r²SCAN predicts that the (211) surface of tetragonal CaGa2Te4 [I-4] has a surface energy of 0.34 J/m2.